Crystal, Space group, Functional, Screened Coulomb repulsion μ
cubic Ti2RuIr, No. 225, a calculation of the electrons' pair interaction (RPA screening on LDA's bands), 0.42
orthorhombic Ta2Nb, No. 69, a calculation of the electrons' pair interaction (RPA screening on LDA's bands), 0.39